Calculations on the [LaBr(H₂O)₇]²⁺ complex in water (geometry: square antiprism, spin state: singlet) with ωB97M-V/SMD//B3LYP-D4 with no outer waters yield a HOMO energy of -9.469 eV, a LUMO energy level (E_LUMO, potentially a diffuse state) of 0.216 eV, an implicit-solvent free energy of solvation of -998.8 kJ mol⁻¹ and an electric dipole moment μ (centre-of-mass origin) of 18.53 D. With binary-encounter-Bethe (BEB) theory on G0W0 levels//ωB97X-D3(BJ), we obtain for gaseous MnF4 (name: manganese tetrafluoride) (remark: not checked against measurements) a total electron-impact ionization cross section at 15 eV of 0.0393 Å², a total electron-impact ionization cross section at 20 eV of 1.03 Å², a total electron-impact ionization cross section at 30 eV of 3.39 Å², a total electron-impact ionization cross section at 50 eV of 6.00 Å², a total electron-impact ionization cross section at 70 eV of 7.18 Å² and a total electron-impact ionization cross section at 100 eV of 7.84 Å². With r²SCAN+rVV10, we obtain for the band of the O-H stretch of weakly hydrogen-bonded OH bonded to Si (one mode per cell) at the reacting site before the step O-SiMe3* + InMe3 → O-InMe2* + SiMe4 (earlier: SiMe3(NMe2) binds at O-H and loses NMe2 as HNMe2) on α-cristobalite SiO2(101) with 4.9 single silanols per nm² (1.6 nm² cell) an average length of the stretching bonds of 0.964 Å, a bond-parallel Cartesian force constant k_∥ between the two bonded atoms of 48.9 eV/Å² and a d(H···O) of 2.42 Å. Calculations on the reaction Ru(dmpd)2* + H* → Ru(dmpd)* + Hdmpd* on Ru(0001) precovered with 10.1 H per nm² (1.59 nm² cell, Hdmpd: 2,4-dimethyl-1,3-pentadiene, dmpd: 2,4-dimethylpentadienyl) with harmonic transition-state theory on r²SCAN+rVV10//rev-vdW-DF2 (remark: the same calculation in rev-vdW-DF2 missed its lab check on clean surfaces' barriers; the barrier may be far too high, as the path may not begin at the reactant's lowest pose; the layer rearranges into a higher form than its reference, and a lower one may exist; the search may have missed a lower arrangement of the layer; the path may rise further; a lower path may have been missed; only an estimate, as no saddle converged; may be too fast, as any rise to the separated fragments isn't counted) yield a log10 of the forward rate constant in s⁻¹ at 200 °C, per site at unit coverages of -0.8 and a log10 of the forward rate constant in s⁻¹ at 300 °C, per site at unit coverages of 1.5. With ωB97M-V/SMD//B3LYP-D4 with no outer waters, we obtain for aqueous [Cd(C2O4)(OH)(H2O)2]⁻ (distorted trigonal bipyramidal, singlet, ligand bound by 2 carboxyl O; ligand, in any protonation state: oxalate) a HOMO energy of -9.545 eV, a LUMO energy level (E_LUMO, potentially a diffuse state) of 0.559 eV, an implicit-solvent free energy of solvation of -410.0 kJ mol⁻¹ and an electric dipole moment μ (centre-of-mass origin) of 20.33 D. Calculations on the Ge-C pair (Ge on Si's site and C off-centre on a vacant Ni site) in NiSi (Pnma) (MnP type structure, 96-site supercell, 2.39 Å apart, on lattice sites 2.36 Å apart, sharing no host neighbours, C beside 3 Si and 1 Ni) with r²SCAN (remark: not checked against measurements; may include binding to the vacancy beside C) yield a binding energy E_b (positive values indicate an attractive interaction) of 0.029 eV. Calculations on the reaction Al(CH3CH(CH2)CH3)2(Cp)* → Al(CH3CH(CH2)CH3)2* + (Cp)* on Al/Cu-terminated η2-CuAl(001) (axes b < c < a) with RPBE//rev-vdW-DF2 (remark: the top lies below the separated reactants or products) yield an energy of the activated complex relative to the reactant in the gas phase of 0.44 eV. With ωB97X-D3(BJ), we obtain for the transition state for the gas-phase protolysis reaction WOF₄ + HBr → WOBrF₃ + HF (reaction path with 2S+1 = 1) a r_H–F (forming bond) of 1.14 Å and a Mayer bond order (MBO) of the H–F bond being formed of 0.48. With r²SCAN ΔSCF on r²SCAN+rVV10 geometries, we obtain for a C atom (in C5H7O2; bonded to O and 2 C; one of 2 alike) of reacted acetylacetone (enol) (split into C5H7O2 (on Mo) and H (on Mo)) on Mo(110)-(2×1) with 0.5 ML of O in threefold hollow sites (0.89 nm⁻² coverage) (remark: not checked against measurements; other products may be lower) a core-level C 1s binding-energy shift (relative to C bonded to O and 2 C in gaseous Hacac, C-O 1.25 Å, C-C 1.43 to 1.50 Å, after adding the adsorbate-free surface's work function) of -2.36 eV, an initial-state part of the C 1s shift (relative to C bonded to O and 2 C in gaseous Hacac, C-O 1.25 Å, C-C 1.43 to 1.50 Å, after adding the adsorbate-free surface's work function) of 1.79 eV and a final-state (screening) part of the C 1s shift (relative to C bonded to O and 2 C in gaseous Hacac, C-O 1.25 Å, C-C 1.43 to 1.50 Å, after adding the adsorbate-free surface's work function) of -4.15 eV. With r²SCAN ΔSCF on r²SCAN+rVV10 geometries, we obtain for a surface Zr atom (bonded to 6 O, and to N of the adsorbate; 1.5 Å below the adsorbate-free surface's top heavy atom; one of 2 alike) beside intact adsorbed ZrCp(NMe2)3 on hydroxylated (1̄11) surface of monoclinic ZrO₂ with 4.5 bridging OH groups per nm² (0.75 nm⁻² coverage) (remark: its lab check passed, but had no case like this; partly dissociated, with a bond stretched by over 18%; its calibration, in a metal, may not carry over; a bond of the surface opens; less sure for a transition metal in a compound) a Zr 3d5/2 binding energy (referenced to the vacuum level of the adsorbate-free surface, calibrated to one measured line) of 186.06 eV. Calculations on the band of the O-H stretch of weakly hydrogen-bonded OH bonded to two Zn (one mode per cell) at the reacting site after the step O-H* + HfCl4 → O-HfCl3* + HCl on amorphous InGaZnO₄ with 6.9 OH/nm² (1.2 nm² surface cell) with r²SCAN+rVV10 (remark: such values missed their lab check in r2SCAN+rVV10; one small patch, and a learned potential made the glass; the product may have lower forms) yield a ν̃_harm of 3718 1/cm and a harmonic wavenumber after deuteration (H → D) of 2707 1/cm. Calculations on interstitial P in zinc-blende GaAs (F-43m) (charge -1, no free-carrier scattering, 1e20 defects/cm³) with r²SCAN + T-matrix and Boltzmann transport (remark: this method missed its lab check on dopants that give free carriers; the defect's scattering is probably a little low) yield a defect contribution to the mean phonon scattering rate at 0.5 THz of 0.18 ns⁻¹, a defect contribution to the mean phonon scattering rate at 1 THz of 5.2 ns⁻¹, a defect contribution to the mean phonon scattering rate at 1.5 THz of 83 ns⁻¹, a defect contribution to the mean phonon scattering rate at 2 THz of 96 ns⁻¹, a defect contribution to the mean phonon scattering rate at 3 THz of 63 ns⁻¹ and a defect contribution to the mean phonon scattering rate at 4 THz of 35 ns⁻¹.